DFT results

HfTi<sub>2</sub>TaO<sub>8</sub> (space group Imm2, no. 44) by DFT-r2SCAN → ΔE<sub>f</sub> -3.39 eV per atom
TiMoN<sub>2</sub> (space group Pmm2, no. 25), +1% isotropic strain within the (100) plane by DFT-PBEsol → longest N bond length in the first coordination shell 2.163 Å, out-of-plane strain normal to (100) -0.336 %